Relaxed structures from a DFT study of Si on Zn's site in MgZn3Se4 (P-43m)

They can include metastable forms and reference structures, such as a clean host or a free molecule. Learned potentials proposed many of the starting structures, and made any amorphous part.

A periodic cell (6 Mg, 24 Se, 1 Si and 17 Zn atoms, charge -1, net moment 1 μB), relaxed in DD-RSH-CAM:
48
Lattice="-5.7376 -5.7376 5.7376 -5.7376 5.7376 5.7376 -5.7376 0 -11.4751" pbc="T T T"
Se -7.523 1.319 -7.176
Mg -5.636 0.19 -5.937
Zn -8.565 -2.783 -5.752
Zn -8.716 2.89 -5.777
Mg -11.523 -5.683 -5.673
Se -7.079 -1.371 -4.387
Se -9.923 -4.273 -4.298
Se -10.086 1.476 -4.299
Se -12.895 -1.554 -4.15
Zn -8.489 0.116 -3.02
Zn -5.747 -2.837 -2.921
Zn -11.519 2.857 -2.861
Zn -2.884 -0.01 -2.836
Si -10.892 -3.447 -2.148
Se -4.308 -1.465 -1.451
Se -9.801 -1.262 -1.47
Se -12.983 1.464 -1.473
Se -7.158 1.529 -1.503
Se -9.993 4.251 -1.517
Zn -8.622 -2.896 -0.052
Mg -11.465 0.017 -0.071
Mg -5.797 0.002 -0.024
Zn -8.616 2.868 -0.023
Se -12.893 -1.502 1.369
Se -10.022 1.463 1.436
Se -4.358 1.484 1.416
Se -9.983 -4.265 1.494
Se -7.197 -1.475 1.47
Se -1.517 -1.453 1.474
Se -7.221 4.294 1.452
Zn -14.287 -0.052 2.811
Zn -3.078 -0.077 2.826
Zn -5.802 -2.922 2.893
Zn -11.419 -2.82 2.851
Zn -8.598 0.015 2.852
Zn -5.756 2.887 2.879
Se -12.912 1.457 4.223
Se -7.265 -4.277 4.328
Se -4.397 -1.513 4.314
Se -10.003 -1.418 4.282
Se -7.206 1.465 4.286
Mg -11.488 0.017 5.726
Zn -8.632 2.858 5.737
Zn -8.587 -2.775 5.818
Mg -5.856 -0.064 5.816
Se -10.048 1.464 7.204
Zn -8.597 -0.05 8.533
Se -10.096 -1.383 10.019

A periodic cell (6 Mg, 24 Se, 1 Si and 17 Zn atoms, charge +2), relaxed in HSE06:
48
Lattice="-5.7376 -5.7376 5.7376 -5.7376 5.7376 5.7376 -5.7376 0 -11.4751" pbc="T T T"
Se -7.123 1.586 -7.282
Zn -8.583 -2.743 -5.775
Mg -11.442 0.018 -5.751
Mg -5.688 0.023 -5.719
Zn -8.638 2.998 -5.681
Se -7.192 -1.436 -4.278
Se -10.005 1.498 -4.297
Se -10.102 -4.152 -4.165
Se -12.869 -1.538 -4.171
Si -11.489 -2.846 -2.862
Zn -2.876 -0.014 -2.854
Zn -8.576 0.063 -2.947
Zn -11.481 2.877 -2.858
Zn -14.401 0.061 -2.776
Zn -5.756 2.877 -2.808
Se -10.107 -1.542 -1.553
Se -7.191 -4.246 -1.465
Se -4.279 -1.465 -1.456
Se -12.959 1.493 -1.426
Se -7.246 1.455 -1.447
Se -10.035 4.256 -1.439
Mg -11.523 0.018 0.035
Mg -5.747 -0.001 -0.005
Mg -0.062 0.021 0.008
Zn -8.618 2.858 0.034
Zn -8.585 -2.972 0.064
Se -7.233 -1.464 1.438
Se -10.039 -4.256 1.516
Se -12.961 -1.42 1.526
Se -10.013 1.437 1.469
Se -4.297 1.484 1.483
Se -7.219 4.272 1.478
Zn -5.741 -2.86 2.819
Zn -2.891 -0.022 2.765
Zn -8.609 -0.015 2.883
Zn -11.446 2.873 2.862
Zn -5.787 2.869 2.885
Zn -14.338 -0.019 3.001
Se -7.187 -4.258 4.243
Se -4.269 -1.424 4.237
Se -10.002 -1.461 4.315
Se -7.216 1.442 4.294
Se -4.305 4.299 4.295
Zn -8.655 -2.971 5.685
Zn -8.621 2.861 5.721
Mg -11.487 -0.001 5.762
Se -9.991 1.452 7.203
Se -7.197 4.255 7.198

A periodic cell (6 Mg, 24 Se, 1 Si and 17 Zn atoms), relaxed in HSE06:
48
Lattice="-5.7376 -5.7376 5.7376 -5.7376 5.7376 5.7376 -5.7376 0 -11.4751" pbc="T T T"
Se -9.975 -1.48 -7.191
Se -7.208 1.476 -7.239
Mg -5.678 0.014 -5.763
Mg -11.368 -5.677 -5.688
Zn -8.646 -2.965 -5.667
Mg -11.435 -0.023 -5.733
Zn -8.652 2.852 -5.67
Se -12.943 -1.506 -4.266
Se -7.179 -1.458 -4.332
Se -10.083 -4.173 -4.172
Se -10.035 1.444 -4.233
Zn -5.733 -2.855 -2.894
Zn -8.563 -0.019 -2.922
Zn -2.827 -0.016 -2.879
Zn -5.729 2.864 -2.862
Zn -11.477 2.902 -2.842
Si -12.362 -1.973 -1.976
Se -9.967 -1.526 -1.523
Se -4.245 -1.473 -1.485
Se -7.199 1.448 -1.478
Se -12.928 1.495 -1.471
Se -9.968 4.292 -1.494
Zn -8.564 -2.938 -0.019
Mg -11.483 -0.029 -0.021
Mg -5.734 -0.023 -0.026
Zn -8.613 2.853 -0.022
Se -7.202 -1.482 1.439
Se -7.192 4.245 1.445
Se -9.984 -4.272 1.475
Se -12.938 -1.488 1.493
Se -4.287 1.444 1.463
Se -10.012 1.456 1.455
Zn -2.881 -0.064 2.802
Zn -8.597 -0.011 2.845
Zn -14.379 0.075 2.774
Zn -5.734 -2.847 2.869
Zn -5.751 2.859 2.877
Se -12.905 1.448 4.238
Se -7.159 -4.299 4.263
Se -9.974 -1.485 4.276
Se -7.195 1.425 4.276
Se -4.271 4.26 4.262
Zn -8.618 -2.967 5.699
Mg -11.463 -0.015 5.721
Zn -8.585 2.863 5.718
Se -10.026 1.491 7.18
Se -7.165 4.277 7.16
Zn -8.638 0.064 8.609

A periodic cell (6 Mg, 24 Se, 1 Si and 17 Zn atoms, charge -1, atomic moments summing to 0.5 μB), relaxed in HSE06:
48
Lattice="-5.7376 -5.7376 5.7376 -5.7376 5.7376 5.7376 -5.7376 0 -11.4751" pbc="T T T"
Se -7.387 1.346 -7.193
Zn -8.587 -2.785 -5.753
Mg -5.7 0.073 -5.793
Zn -8.666 2.906 -5.807
Se -9.91 -4.31 -4.289
Se -7.162 -1.412 -4.299
Se -10.05 1.529 -4.326
Se -12.894 -1.535 -4.153
Se -4.266 1.401 -4.165
Zn -8.511 0.185 -2.982
Zn -5.723 -2.828 -2.886
Zn -11.486 2.885 -2.856
Zn -2.836 -0.029 -2.78
Si -10.92 -3.318 -2.242
Se -9.834 -1.159 -1.469
Se -12.978 1.504 -1.48
Se -7.14 1.551 -1.469
Se -9.975 4.297 -1.509
Se -4.311 -1.451 -1.416
Zn -9.157 -3.44 -0.531
Mg -0.046 0.042 0.035
Mg -11.449 0.102 -0.028
Zn -8.606 2.887 -0.008
Mg -5.844 -0.034 0.065
Se -12.852 -1.521 1.343
Se -7.318 -1.558 1.397
Se -4.323 1.496 1.429
Se -1.504 -1.454 1.483
Se -9.972 1.5 1.492
Se -7.204 4.286 1.483
Zn -5.846 -2.802 2.846
Zn -14.219 -0.092 2.773
Zn -8.504 -0.024 2.832
Zn -3.029 -0.048 2.83
Zn -11.404 -2.812 2.876
Zn -5.739 2.875 2.888
Se -12.872 1.397 4.2
Se -7.239 -4.229 4.323
Se -4.362 -1.474 4.313
Se -9.987 -1.404 4.276
Se -7.209 1.497 4.298
Zn -8.587 -2.753 5.809
Mg -11.454 0.018 5.778
Mg -5.842 -0.035 5.817
Zn -8.648 2.858 5.754
Se -10.046 1.507 7.253
Zn -8.578 -0.018 8.529
Se -10.05 -1.386 10.001

A periodic cell (6 Mg, 24 Se, 1 Si and 17 Zn atoms, charge +1, atomic moments summing to 0.7 μB), relaxed in HSE06:
48
Lattice="-5.7376 -5.7376 5.7376 -5.7376 5.7376 5.7376 -5.7376 0 -11.4751" pbc="T T T"
Se -7.211 1.499 -7.206
Zn -8.58 -2.817 -5.758
Mg -5.72 0.006 -5.718
Zn -8.646 2.93 -5.699
Se -9.998 -4.259 -4.258
Se -7.206 -1.452 -4.266
Se -10.018 1.478 -4.27
Se -12.96 -1.468 -4.242
Si -11.489 -2.86 -2.869
Zn -5.73 -2.861 -2.859
Zn -8.587 0.042 -2.902
Zn -2.875 -0.004 -2.859
Zn -11.479 2.881 -2.861
Zn -14.392 0.045 -2.818
Zn -5.739 2.874 -2.844
Se -7.214 -4.254 -1.466
Se -10.023 -1.468 -1.474
Se -4.279 -1.456 -1.455
Se -12.941 1.479 -1.456
Se -7.22 1.473 -1.461
Se -10.024 4.271 -1.452
Zn -8.592 -2.897 0.039
Mg -11.499 0.021 0.03
Mg -5.754 0.001 0.002
Mg -0.036 0.001 -0.002
Zn -8.614 2.87 0.015
Se -10.021 -4.258 1.486
Se -12.944 -1.463 1.482
Se -7.22 -1.457 1.475
Se -1.476 -1.467 1.474
Se -10.016 1.471 1.474
Se -4.287 1.467 1.477
Se -7.215 4.276 1.476
Zn -2.9 -0.022 2.836
Zn -5.753 -2.864 2.861
Zn -14.327 -0.027 2.922
Zn -8.613 0.006 2.881
Zn -5.77 2.863 2.87
Se -7.212 -4.26 4.27
Se -10.013 -1.453 4.287
Se -4.282 -1.458 4.274
Se -7.218 1.464 4.29
Se -4.297 4.279 4.275
Zn -8.655 -2.909 5.712
Mg -11.491 0.006 5.75
Mg -5.733 0.016 5.732
Zn -8.625 2.871 5.737
Se -10.018 1.471 7.211

A periodic cell (6 Mg, 24 Se, 1 Si and 17 Zn atoms, charge -2), relaxed in HSE06:
48
Lattice="-5.7376 -5.7376 5.7376 -5.7376 5.7376 5.7376 -5.7376 0 -11.4751" pbc="T T T"
Mg -5.762 0.047 -11.385
Se -7.392 1.312 -7.235
Se -10.058 -1.515 -7.097
Mg -5.652 0.137 -5.862
Zn -8.656 2.835 -5.842
Zn -8.545 -2.856 -5.691
Se -7.104 -1.398 -4.339
Se -10.054 1.496 -4.313
Se -9.928 -4.295 -4.228
Se -4.218 1.403 -4.17
Zn -8.506 0.135 -2.978
Zn -5.732 -2.831 -2.886
Zn -11.482 2.868 -2.852
Zn -2.868 -0.046 -2.76
Si -11.042 -2.997 -2.27
Se -12.948 1.456 -1.479
Se -7.101 1.613 -1.538
Se -9.955 4.281 -1.535
Se -4.343 -1.452 -1.381
Se -9.353 -1.063 -1.107
Zn -9.303 -3.586 -0.716
Mg -11.339 0.03 -0.115
Mg -5.95 -0.037 0.04
Zn -8.594 2.866 -0.033
Se -12.844 -1.531 1.255
Se -4.376 1.456 1.423
Se -7.26 -1.544 1.536
Se -1.514 -1.462 1.501
Se -9.983 1.517 1.483
Se -7.222 4.285 1.489
Zn -14.203 -0.101 2.721
Zn -11.378 -2.78 2.792
Zn -3.061 -0.065 2.844
Zn -8.51 0.023 2.849
Zn -5.747 2.879 2.881
Zn -5.834 -2.81 2.956
Se -10.021 -1.369 4.242
Se -12.865 1.367 4.175
Se -7.215 1.534 4.32
Se -7.256 -4.274 4.367
Zn -8.695 -2.789 5.749
Mg -11.477 0.022 5.782
Mg -5.849 -0.037 5.795
Zn -8.673 2.867 5.786
Se -7.312 -1.474 7.191
Se -10.088 1.521 7.279
Zn -8.628 -0.009 8.541
Se -10.066 -1.402 10.025

A periodic cell (6 Mg, 24 Se, 1 Si and 17 Zn atoms, charge -4), relaxed in HSE06:
48
Lattice="-5.7376 -5.7376 5.7376 -5.7376 5.7376 5.7376 -5.7376 0 -11.4751" pbc="T T T"
Se -7.417 1.116 -7.163
Se -10.082 -1.558 -7.07
Mg -11.402 5.587 -5.753
Mg -5.862 -0.08 -5.697
Zn -8.663 -3.013 -5.645
Mg -11.467 -0.074 -5.492
Se -9.995 1.629 -4.381
Se -10.064 -4.415 -4.291
Se -7.322 -1.509 -4.178
Se -4.316 1.369 -4.248
Zn -8.691 0.224 -2.959
Zn -11.458 2.809 -2.883
Zn -5.845 -2.863 -2.775
Zn -2.942 -0.056 -2.81
Si -10.771 -1.993 -2.255
Se -7.309 -4.334 -1.451
Se -15.614 -1.551 -1.475
Se -12.983 1.469 -1.5
Se -7.061 1.674 -1.52
Se -4.394 -1.451 -1.357
Se -10.035 4.255 -1.429
Zn -12.919 -2.253 -1.112
Zn -9.577 -3.413 -0.803
Se -9.197 -0.685 -0.812
Mg -6.052 -0.069 0.044
Mg -11.467 -0.003 -0.048
Zn -8.636 2.821 0.001
Se -12.926 -1.496 1.403
Se -4.417 1.358 1.422
Se -7.237 4.228 1.544
Se -7.289 -1.552 1.647
Se -10.067 1.548 1.582
Zn -11.375 -2.727 2.769
Zn -14.358 -0.08 2.761
Zn -3.042 -0.12 2.858
Zn -8.539 0.077 2.917
Zn -5.665 2.846 2.934
Zn -5.857 -2.857 3.032
Se -10.026 -1.367 4.282
Se -7.281 -4.385 4.37
Se -7.155 1.484 4.387
Zn -8.749 -2.9 5.744
Mg -11.578 -0.005 5.777
Zn -8.675 2.842 5.765
Se -7.403 -1.519 7.138
Se -10.153 1.519 7.232
Se -7.263 4.227 7.195
Zn -8.695 -0.006 8.511

A periodic cell (6 Mg, 24 Se, 1 Si and 17 Zn atoms, charge -3, atomic moments summing to 0.4 μB), relaxed in HSE06:
48
Lattice="-5.7376 -5.7376 5.7376 -5.7376 5.7376 5.7376 -5.7376 0 -11.4751" pbc="T T T"
Se -7.431 1.396 -7.239
Se -9.928 -1.484 -7.082
Mg -5.632 0.253 -5.867
Zn -8.668 2.871 -5.754
Zn -8.481 -2.964 -5.707
Se -7.05 -1.399 -4.424
Se -9.96 -4.252 -4.308
Se -10.062 1.452 -4.292
Zn -8.424 0.121 -3.022
Zn -11.48 2.877 -2.847
Zn -2.928 -0.034 -2.73
Si -11.349 -2.684 -1.76
Se -7.096 1.736 -1.588
Se -12.856 1.389 -1.504
Se -10 4.326 -1.523
Se -4.406 -1.479 -1.377
Se -8.877 -0.965 -0.963
Zn -9.318 -3.402 -0.794
Mg -11.288 -0.348 -0.369
Mg -6.247 -0.159 -0.081
Zn -8.654 2.857 -0.034
Mg -17.151 0.011 0.058
Se -12.894 -1.467 1.325
Se -4.481 1.378 1.313
Se -10.061 1.408 1.39
Se -1.498 -1.456 1.473
Se -7.276 4.275 1.512
Se -9.904 -4.278 1.564
Se -7.197 -1.566 1.749
Zn -14.296 -0.026 2.687
Zn -3.066 -0.016 2.748
Zn -11.339 -2.703 2.757
Zn -5.753 2.836 2.833
Zn -11.463 2.863 2.786
Zn -8.547 0.071 2.866
Zn -5.726 -2.855 3.083
Se -12.909 1.385 4.157
Se -4.309 4.276 4.222
Se -10.023 -1.325 4.286
Se -7.247 -4.318 4.4
Se -7.218 1.543 4.35
Zn -8.726 -2.833 5.753
Mg -5.832 -0.087 5.772
Mg -11.551 0.036 5.798
Zn -8.706 2.874 5.799
Se -7.254 -1.575 7.18
Se -10.069 1.471 7.304
Zn -8.542 -0.062 8.528

A periodic cell (6 Mg, 24 Se, 1 Si and 17 Zn atoms, charge +2), relaxed in DD-RSH-CAM:
48
Lattice="-5.7376 -5.7376 5.7376 -5.7376 5.7376 5.7376 -5.7376 0 -11.4751" pbc="T T T"
Se -7.125 1.583 -7.27
Zn -8.538 -2.741 -5.843
Mg -5.692 0.018 -5.716
Zn -8.686 2.994 -5.62
Se -7.188 -1.445 -4.286
Se -10.044 1.456 -4.296
Se -10.106 -4.153 -4.182
Se -12.838 -1.554 -4.167
Zn -8.629 0.008 -2.951
Si -11.486 -2.877 -2.858
Zn -2.871 -0.001 -2.861
Zn -11.482 2.877 -2.869
Zn -14.341 0.014 -2.757
Zn -5.717 2.859 -2.781
Se -10.144 -1.549 -1.542
Se -4.281 -1.445 -1.453
Se -7.26 1.427 -1.467
Se -7.19 -4.24 -1.432
Se -12.92 1.46 -1.423
Se -10.037 4.268 -1.44
Mg -5.752 0.018 -0.023
Mg -0.075 0.017 0.01
Zn -8.598 2.862 0.026
Zn -8.569 -2.899 0.073
Mg -11.526 0 0.07
Se -7.211 -1.428 1.439
Se -4.301 1.496 1.447
Se -10.03 -4.249 1.491
Se -12.954 -1.437 1.542
Se -10.017 1.44 1.462
Se -7.216 4.284 1.467
Zn -5.765 -2.877 2.8
Zn -2.909 0.001 2.764
Zn -8.605 0.002 2.878
Zn -11.438 2.868 2.895
Zn -5.785 2.866 2.853
Zn -14.321 -0.005 2.998
Se -4.281 -1.43 4.221
Se -7.197 -4.248 4.266
Se -10.017 -1.421 4.315
Se -7.207 1.442 4.297
Se -4.312 4.296 4.312
Zn -8.66 -2.897 5.678
Mg -5.715 -0.004 5.702
Zn -8.641 2.862 5.711
Mg -11.484 0.016 5.782
Se -9.971 1.426 7.222
Se -7.211 4.263 7.197

A periodic cell (6 Mg, 24 Se, 1 Si and 17 Zn atoms), relaxed in DD-RSH-CAM:
48
Lattice="-5.7376 -5.7376 5.7376 -5.7376 5.7376 5.7376 -5.7376 0 -11.4751" pbc="T T T"
Se -7.158 1.463 -7.253
Se -9.94 -1.455 -7.186
Mg -11.431 -0.021 -5.767
Mg -5.652 0.019 -5.756
Zn -8.571 2.868 -5.673
Zn -8.593 -2.923 -5.631
Se -12.889 -1.514 -4.272
Se -7.16 -1.413 -4.317
Se -10.045 1.46 -4.291
Se -10.047 -4.208 -4.209
Zn -5.766 -2.871 -2.907
Zn -8.633 0.002 -2.942
Zn -11.493 2.87 -2.87
Zn -2.815 -0.009 -2.824
Zn -5.694 2.854 -2.809
Si -12.334 -1.991 -1.982
Se -7.194 -4.293 -1.483
Se -9.974 -1.535 -1.516
Se -4.259 -1.493 -1.476
Se -7.216 1.419 -1.47
Se -12.954 1.48 -1.487
Se -10.006 4.275 -1.499
Mg -11.518 -0.043 -0.054
Zn -8.542 -2.9 0.044
Mg -17.092 0.038 0.042
Mg -5.739 -0.043 -0.034
Zn -8.64 2.859 -0.044
Se -10.055 1.444 1.409
Se -4.307 1.46 1.421
Se -7.216 4.256 1.44
Se -9.975 -4.281 1.494
Se -12.895 -1.493 1.523
Se -7.17 -1.471 1.48
Zn -14.388 0.024 2.783
Zn -8.643 0.004 2.806
Zn -2.901 -0.012 2.772
Zn -5.686 -2.862 2.93
Zn -5.769 2.862 2.854
Se -7.15 -4.29 4.306
Se -9.996 -1.436 4.295
Se -7.206 1.414 4.27
Se -4.277 4.231 4.265
Zn -8.634 -2.896 5.689
Mg -11.501 0.004 5.736
Zn -8.578 2.862 5.747
Se -10.032 1.47 7.184
Se -7.167 4.292 7.157
Zn -8.652 0.006 8.573

A periodic cell (6 Mg, 24 Se, 1 Si and 17 Zn atoms, charge -1, atomic moments summing to 0.5 μB), relaxed in DD-RSH-CAM with forces of up to 0.11 eV/Å left:
48
Lattice="-5.7376 -5.7376 5.7376 -5.7376 5.7376 5.7376 -5.7376 0 -11.4751" pbc="T T T"
Se -7.37 1.325 -7.192
Zn -8.644 -2.852 -5.795
Mg -5.691 0.057 -5.799
Zn -8.649 2.89 -5.815
Mg -11.497 -5.695 -5.688
Mg -11.574 -0.018 -5.633
Se -7.171 -1.449 -4.358
Se -9.895 -4.348 -4.266
Se -10.031 1.522 -4.327
Se -12.913 -1.506 -4.162
Se -4.283 1.392 -4.173
Zn -8.487 0.134 -3.005
Zn -5.758 -2.852 -2.899
Zn -11.506 2.884 -2.905
Zn -2.818 -0.009 -2.793
Si -10.912 -3.34 -2.237
Se -9.864 -1.133 -1.487
Se -12.972 1.493 -1.503
Se -7.129 1.562 -1.499
Se -9.987 4.279 -1.511
Se -4.332 -1.425 -1.449
Zn -9.143 -3.322 -0.458
Mg -5.85 -0.011 0.038
Mg -11.453 0.114 -0.032
Zn -8.615 2.872 -0.02
Se -12.823 -1.515 1.345
Se -7.339 -1.503 1.389
Se -1.509 -1.448 1.442
Se -4.325 1.449 1.452
Se -9.99 1.496 1.49
Se -7.191 4.277 1.484
Zn -5.888 -2.758 2.847
Zn -14.176 -0.113 2.826
Zn -11.347 -2.777 2.889
Zn -3.014 -0.099 2.855
Zn -8.538 -0.003 2.892
Zn -5.696 2.878 2.911
Se -12.883 1.415 4.246
Se -7.202 -4.248 4.331
Se -4.4 -1.466 4.325
Se -9.964 -1.399 4.344
Se -7.183 1.493 4.309
Zn -8.667 2.876 5.692
Zn -8.56 -2.834 5.839
Mg -11.456 0.024 5.797
Se -10.069 1.551 7.226
Zn -8.635 0.006 8.499
Se -10.039 -1.374 10.02

A periodic cell (6 Mg, 24 Se, 1 Si and 17 Zn atoms, charge -2), relaxed in DD-RSH-CAM:
48
Lattice="-5.7376 -5.7376 5.7376 -5.7376 5.7376 5.7376 -5.7376 0 -11.4751" pbc="T T T"
Se -7.39 1.302 -7.219
Se -10.064 -1.502 -7.076
Mg -5.653 0.132 -5.861
Zn -8.651 2.863 -5.835
Mg -11.495 -5.692 -5.663
Zn -8.556 -2.872 -5.681
Se -7.103 -1.4 -4.359
Se -10.02 1.48 -4.307
Se -9.933 -4.329 -4.23
Se -4.233 1.384 -4.163
Zn -5.762 -2.855 -2.908
Zn -8.445 0.127 -2.94
Zn -11.498 2.861 -2.893
Zn -2.833 -0.018 -2.762
Si -11.043 -3.057 -2.269
Se -12.948 1.452 -1.483
Se -7.072 1.632 -1.516
Se -9.992 4.271 -1.539
Se -4.356 -1.441 -1.421
Se -9.375 -1.057 -1.107
Zn -9.274 -3.563 -0.666
Mg -11.347 0.032 -0.12
Zn -8.637 2.867 -0.056
Mg -5.935 -0.041 0.031
Se -12.821 -1.522 1.27
Se -4.368 1.42 1.428
Se -7.261 -1.514 1.532
Se -1.511 -1.469 1.452
Se -9.999 1.504 1.477
Se -7.226 4.28 1.476
Zn -14.21 -0.124 2.747
Zn -11.331 -2.758 2.813
Zn -3.027 -0.107 2.855
Zn -8.53 0.017 2.884
Zn -5.738 2.868 2.863
Zn -5.85 -2.761 2.971
Se -12.863 1.353 4.188
Se -10.038 -1.335 4.283
Se -7.188 1.512 4.317
Se -7.242 -4.257 4.383
Zn -8.678 2.871 5.711
Zn -8.728 -2.785 5.752
Mg -11.491 0.043 5.815
Mg -5.831 -0.027 5.819
Se -7.325 -1.456 7.172
Se -10.098 1.556 7.259
Zn -8.653 0.006 8.518
Se -10.077 -1.399 10.013

A periodic cell (6 Mg, 24 Se, 1 Si and 17 Zn atoms, charge -3, atomic moments summing to 0.4 μB), relaxed in DD-RSH-CAM:
48
Lattice="-5.7376 -5.7376 5.7376 -5.7376 5.7376 5.7376 -5.7376 0 -11.4751" pbc="T T T"
Se -7.425 1.377 -7.236
Se -9.911 -1.462 -7.118
Mg -5.657 0.249 -5.828
Zn -8.663 2.878 -5.776
Zn -8.474 -2.97 -5.728
Se -7.085 -1.382 -4.403
Se -9.95 -4.265 -4.315
Se -10.053 1.452 -4.29
Zn -8.435 0.126 -2.959
Zn -11.461 2.875 -2.838
Zn -2.89 -0.046 -2.716
Si -11.408 -2.679 -1.754
Se -12.861 1.376 -1.514
Se -7.082 1.729 -1.546
Se -10.024 4.339 -1.492
Se -4.416 -1.466 -1.387
Se -8.91 -0.936 -0.905
Zn -9.353 -3.362 -0.784
Mg -11.327 -0.352 -0.336
Mg -6.224 -0.148 -0.05
Zn -8.674 2.857 -0.038
Mg -17.131 0.012 0.065
Se -4.471 1.397 1.299
Se -12.887 -1.501 1.36
Se -10.066 1.415 1.422
Se -7.278 4.286 1.49
Se -9.903 -4.305 1.573
Se -7.177 -1.56 1.754
Zn -14.308 -0.064 2.697
Zn -3.015 -0.007 2.677
Zn -11.31 -2.744 2.803
Zn -11.506 2.868 2.786
Zn -5.773 2.858 2.805
Zn -8.556 0.026 2.905
Zn -5.694 -2.858 3.042
Se -12.942 1.389 4.174
Se -4.319 4.285 4.218
Se -10.042 -1.327 4.329
Se -7.18 1.509 4.332
Se -7.194 -4.335 4.389
Zn -8.677 -2.852 5.708
Zn -8.673 2.876 5.714
Mg -5.795 -0.097 5.778
Mg -11.577 0.056 5.79
Se -7.272 -1.538 7.161
Se -10.07 1.492 7.234
Se -7.207 4.262 7.175
Zn -8.606 -0.028 8.496

A periodic cell (6 Mg, 24 Se, 1 Si and 17 Zn atoms, charge +1, atomic moments summing to 0.7 μB), relaxed in DD-RSH-CAM:
48
Lattice="-5.7376 -5.7376 5.7376 -5.7376 5.7376 5.7376 -5.7376 0 -11.4751" pbc="T T T"
Se -7.185 1.469 -7.219
Zn -8.618 -2.855 -5.754
Mg -5.73 -0.011 -5.694
Zn -8.608 2.888 -5.713
Se -7.211 -1.476 -4.266
Se -10.025 1.465 -4.28
Se -10.045 -4.276 -4.237
Si -11.478 -2.85 -2.854
Zn -8.618 0.003 -2.897
Zn -2.876 0.002 -2.867
Zn -11.485 2.875 -2.87
Zn -14.349 0.004 -2.833
Zn -5.721 2.868 -2.827
Se -7.229 1.455 -1.466
Se -10.041 4.29 -1.453
Se -7.193 -4.245 -1.425
Se -10.036 -1.459 -1.426
Se -4.285 -1.433 -1.442
Se -12.942 1.465 -1.446
Mg -5.761 0.022 -0.004
Mg -0.036 -0.017 -0.013
Zn -8.628 2.868 -0.014
Zn -8.566 -2.871 0.078
Mg -11.519 0.028 0.052
Se -4.3 1.492 1.444
Se -10.026 -4.262 1.476
Se -12.946 -1.459 1.496
Se -1.477 -1.463 1.458
Se -7.187 -1.433 1.482
Se -10.023 1.468 1.465
Se -7.228 4.285 1.45
Zn -2.92 -0.003 2.799
Zn -5.781 2.876 2.843
Zn -5.738 -2.865 2.874
Zn -8.618 0.007 2.868
Zn -11.445 2.873 2.905
Zn -14.302 -0.006 2.954
Se -7.202 -4.266 4.28
Se -10.038 -1.418 4.289
Se -4.279 -1.438 4.279
Se -7.213 1.466 4.278
Se -4.287 4.269 4.284
Zn -8.658 -2.873 5.678
Mg -5.733 0.033 5.716
Zn -8.632 2.866 5.722
Mg -11.487 0.021 5.775
Se -7.199 -1.469 7.195
Se -10.006 1.461 7.219

A periodic cell (6 Mg, 24 Se, 1 Si and 17 Zn atoms, charge -4), relaxed in DD-RSH-CAM:
48
Lattice="-5.7376 -5.7376 5.7376 -5.7376 5.7376 5.7376 -5.7376 0 -11.4751" pbc="T T T"
Se -10.087 -1.574 -7.052
Se -7.569 1.103 -6.975
Mg -11.402 5.574 -5.766
Mg -5.865 -0.1 -5.716
Zn -8.682 -2.991 -5.586
Mg -11.442 -0.106 -5.448
Se -10.122 -4.409 -4.293
Se -4.334 1.378 -4.319
Se -10.023 1.627 -4.342
Se -7.321 -1.476 -4.178
Zn -2.954 -0.039 -2.892
Zn -8.701 0.213 -2.916
Zn -11.521 2.839 -2.91
Zn -5.873 -2.795 -2.78
Si -10.736 -1.897 -2.287
Se -7.281 -4.347 -1.461
Se -15.624 -1.53 -1.48
Se -12.984 1.481 -1.456
Se -7.048 1.669 -1.523
Se -10.048 4.279 -1.458
Se -4.399 -1.403 -1.377
Zn -12.859 -2.285 -1.09
Zn -9.569 -3.437 -0.893
Se -9.16 -0.719 -0.73
Mg -11.406 0.062 -0.031
Zn -8.645 2.85 -0.043
Mg -6.067 -0.076 0.058
Se -1.549 -1.487 1.438
Se -12.902 -1.437 1.366
Se -4.437 1.345 1.442
Se -7.223 4.236 1.511
Se -10.045 1.589 1.609
Se -7.223 -1.575 1.682
Zn -11.396 -2.741 2.724
Zn -14.368 -0.034 2.734
Zn -3.035 -0.117 2.883
Zn -8.544 0.014 2.932
Zn -5.683 2.858 2.952
Zn -5.81 -2.945 3.053
Se -10.044 -1.411 4.285
Se -7.281 -4.434 4.355
Se -7.144 1.447 4.396
Zn -8.753 -2.962 5.743
Zn -8.669 2.858 5.696
Mg -11.554 -0.014 5.762
Se -7.4 -1.561 7.134
Se -10.117 1.497 7.2
Zn -8.657 -0.006 8.515

A periodic cell (6 Mg, 24 Se and 18 Zn atoms), relaxed in DD-RSH-CAM with forces of up to 0.11 eV/Å left:
48
Lattice="-5.7376 -5.7376 5.7376 -5.7376 5.7376 5.7376 -5.7376 0 -11.4751" pbc="T T T"
Se -7.165 -1.428 -9.984
Se -9.986 -1.434 -7.16
Se -7.205 1.476 -7.193
Mg -11.458 -5.698 -5.71
Zn -8.561 -2.85 -5.684
Mg -5.731 0.048 -5.726
Zn -8.555 2.885 -5.688
Se -12.905 -1.43 -4.256
Se -10.021 1.486 -4.271
Se -9.989 -4.259 -4.237
Se -7.165 -1.423 -4.246
Zn -8.637 0.01 -2.88
Zn -11.459 -2.855 -2.837
Zn -5.688 -2.841 -2.819
Zn -14.306 0.01 -2.818
Zn -2.832 0.004 -2.827
Zn -11.434 2.896 -2.818
Se -7.213 1.485 -1.462
Se -7.169 -4.237 -1.432
Se -15.725 -1.432 -1.411
Se -9.995 -1.447 -1.423
Se -4.244 -1.431 -1.406
Se -12.905 1.492 -1.427
Se -9.988 4.305 -1.408
Mg -11.446 0.022 0.019
Mg -5.745 0.04 -0.008
Zn -8.567 -2.858 0.061
Zn -8.565 2.881 0.06
Se -9.994 -4.263 1.497
Se -12.894 -1.432 1.499
Se -7.154 -1.431 1.494
Se -9.994 1.472 1.494
Se -4.281 1.485 1.463
Se -7.156 4.301 1.496
Zn -11.426 -2.854 2.927
Zn -5.692 -2.856 2.913
Zn -14.306 0.01 2.922
Zn -8.57 0.013 2.909
Zn -2.889 0.015 2.852
Zn -5.689 2.887 2.916
Se -7.176 -4.247 4.306
Se -9.982 -1.43 4.327
Se -7.182 1.499 4.296
Mg -5.734 0.036 5.729
Zn -8.569 -2.856 5.786
Mg -11.456 0.038 5.765
Zn -8.569 2.88 5.798
Se -9.984 1.473 7.237
